First-principles data

Sc5ZrAl3 (P6_3/mcm, #193) by r2SCAN → modulus of rigidity 51.8 GPa, elastic modulus (E) 127 GPa, Poisson's coefficient ν 0.23, density ρ 3.46 g/cm3, incompressibility K 77.4 GPa, universal anisotropy index A^U 0.17
MgAg2Ga2 (I4/mmm, #139) by r2SCAN → real part of the dielectric constant at a wavelength of 633 nm -19, ε″(633 nm) 19
SrPtBi (P-6m2, #187) by r²SCAN+rVV10 → colour parameter L* 67, CIELAB a* -1, colour coordinate b* -10, CIELAB chroma 10
C9H19ClN2O2S2Si (Pc) by r²SCAN+rVV10 shifted to the HSE06 gap → refractive index n for 589 nm light polarised at 26° to the c axis 1.64, 589 nm refractive index along an indicatrix axis inclined at 12° to a 1.74, real part of the refractive index for E ∥ b at 589 nm 1.74
BiPaSi2O8 (I-4m2) by r2SCAN → energy above the convex hull 36 meV per atom, cohesive energy per atom 6.29 eV atom⁻¹, density ρ 6.76 g/cm3, formation energy with SOC -2.856 eV atom⁻¹
LaPd7Bi2 (I4/mmm, #139) by r2SCAN → real part of the dielectric constant at a wavelength of 633 nm 2.6, ε″(633 nm) 23
Ca2Sb (P4/nmm, #129) by r²SCAN+rVV10 → 5s orbital population per Sb atom (occupied states) 1.8, antimony 5s band centre (filled states only, Fermi level at zero) -9.65 eV, 5p orbital population per Sb atom (occupied states) 4.9, antimony 5p band centre (filled states only, Fermi level at zero) -2.80 eV
RbI2Br (Cm) by r²SCAN+rVV10 shifted to the HSE06 gap → refractive index n (λ → ∞) 2.12, optical dielectric constant 4.50, real part of the complex refractive index at 589 nm 2.31, Δn(λ → ∞) 1.018, Δn at 589 nm 1.362, energy at which direct absorption first reaches 1 per micrometre 2.88 eV
MnRe2O8 (C2/m, #12) by r²SCAN+U+rVV10 → net magnetization 0.00 μB per atom
Bi2AsSe (R-3m, #166) by r²SCAN+rVV10 → elastic tensor component C11 88.3 GPa, elastic tensor component C12 45.4 GPa, elastic tensor component C13 60.4 GPa, elastic tensor component C33 111 GPa, elastic tensor component C44 33.6 GPa, elastic tensor component C14 26.3 GPa
LiBiUS4 (Imma) by r²SCAN+rVV10 shifted to the HSE06 gap → calculated E_onset − Eg 0.20 eV, energy at which direct absorption first reaches 10 per micrometre 3.04 eV, direct-transition absorption coefficient α(589 nm) 0.00 per μm, limiting efficiency of a 0.5-micrometre-thick solar cell based on the direct absorption spectrum 9.1 %
Rb3Mg2MnCl9 (P-3m1, #164) by r²SCAN+U+rVV10 → calculated Eg^dir 4.75 eV
SrNi4Ge4 (I4/m, #87) by r2SCAN → imaginary part of the dielectric constant due to interband transitions at 0.5 eV 18, imaginary part of the dielectric constant due to interband transitions at 0.75 eV 10, imaginary part of the dielectric constant due to interband transitions at 1 eV 15, imaginary part of the dielectric constant due to interband transitions at 1.25 eV 20, imaginary part of the dielectric constant due to interband transitions at 1.5 eV 29, imaginary part of the dielectric constant due to interband transitions at 2 eV 28
C13H17ClN2O (P-1, #2) by r²SCAN+rVV10 → elastic tensor component C11 22.8 GPa, elastic tensor component C12 6.3 GPa, elastic tensor component C13 5.1 GPa, elastic tensor component C22 44.0 GPa, elastic tensor component C23 6.8 GPa, elastic tensor component C33 24.1 GPa
Ba4Se3Cl (I4/mmm) by r²SCAN+rVV10 → real part of the dielectric constant at a wavelength of 633 nm 2.4, ε″(633 nm) 0.14
Ti8NiAg3 (P4/mmm, #123) by r2SCAN → modulus of rigidity 53.9 GPa, elastic modulus (E) 142 GPa, Poisson's coefficient ν 0.31, density ρ 6.44 g/cm3, incompressibility K 127 GPa, universal anisotropy index A^U 1.5
NpBr4 (P2/c, #13) by r²SCAN+rVV10 shifted to the HSE06 gap → calculated E_onset − Eg 0.11 eV, energy at which direct absorption first reaches 10 per micrometre 3.70 eV, direct-transition absorption coefficient α(589 nm) 0.00 per μm, limiting efficiency of a 0.5-micrometre-thick solar cell based on the direct absorption spectrum 13.5 %
RhAgZn4 (C2/m, #12) by r2SCAN → Drude plasma frequency 6.57 eV, RMS Fermi velocity 9.08 ×10⁵ m/s, resistivity–mean free path product (ρλ) 10.8 ×10⁻¹⁶ Ω m², smallest intraband plasma frequency 5.87 eV, maximum Drude plasma frequency 7.03 eV, resistivity scaling figure of merit ρλ for the best axis 9.49 ×10⁻¹⁶ Ω m²
CH3NH3InI3 (Pm, #6) by r²SCAN+rVV10 → total DOS at the Fermi energy calculated with SOC 0.09 per eV per atom
SrCoRuSi2 (I-4m2, #119) by r2SCAN → Vzz(Sr) -6.88 ×10²¹ V/m², EFG asymmetry parameter η at the Sr site 0.00, size of the Sr NMR quadrupolar coupling CQ 50.8 MHz, highest-frequency Sr NQR line 8.46 MHz, Vzz(Co) -1.30 ×10²¹ V/m², EFG asymmetry parameter η at the Co site 0.00
Ni3PtO6 (R3, #146) by HSE06 → maximum absolute site-projected moment within Ni spheres 1.65 μB
SrPtZn6 (P4/mmm) by r2SCAN → product of resistivity and electron mean free path along the least favourable axis 16.3 ×10⁻¹⁶ Ω m²
La3Ga2Al4 (C2/m) by r2SCAN → unscreened Drude plasma energy 3.46 eV, unscreened plasma energy (minimum over polarisation directions) 2.93 eV, position of the lowest plasmon resonance 12.71 eV, percentage of solar radiation absorbed by an opaque slab 50 %, visible transmittance T_vis at a film thickness of 10 nm 28 %, width of the hyperbolic region 0.00 eV
SmTiGe (I4/mmm) by r2SCAN (remark: 4f moments left out) → logarithmic volume derivative of the magnetic moment 0.42, incompressibility K 85.3 GPa
AgAu2In2 (Pmmn, #59) by r2SCAN → N_4d(EF) of Ag in states/(eV·Ag atom) 0.053, N_5d(EF) of Au in states/(eV·Au atom) 0.075, N_5s(EF) of In in states/(eV·In atom) 0.10, N_5p(EF) of In in states/(eV·In atom) 0.39
Rb2NaPu3O12 (R-3m, #166) by r²SCAN+U → Vzz(Rb) 0.93 ×10²¹ V/m², EFG asymmetry parameter η at the Rb site 0.00, size of the Rb NMR quadrupolar coupling CQ 2.99 MHz, highest-frequency Rb NQR line 1.49 MHz, Vzz(Na) 0.94 ×10²¹ V/m², EFG asymmetry parameter η at the Na site 0.00
Li3PaSn2Te6 (C2/m, #12) by r²SCAN+rVV10 → splitting of the top two valence bands 0.38 eV
Pd2AgSn (Fm-3m, #225) by r2SCAN → average Bader charge of Pd -0.37 e, average Bader charge of Ag 0.07 e, average Bader charge of Sn 0.67 e
La3RhSn3Ge2 (P-62m) by r2SCAN → optical reflectivity R at 450 nm 52 %, optical reflectivity R at 550 nm 53 %, optical reflectivity R at 633 nm 49 %, optical reflectivity R at 650 nm 49 %
FeNiCu (P4/nmm, #129) by r2SCAN → minimum Fe–Ni interatomic distance 2.49 Å, dNN(Cu–Cu) 2.50 Å
Na2H2P2O7 (Fddd, #70) by r2SCAN → minimum H–O interatomic distance 1.19 Å, minimum P–O interatomic distance 1.50 Å, minimum Na–O interatomic distance 2.37 Å
LaZnGeO (P4/nmm, #129) by r2SCAN → position of the reflectivity dip 720 nm, reflectance at the dip 14 %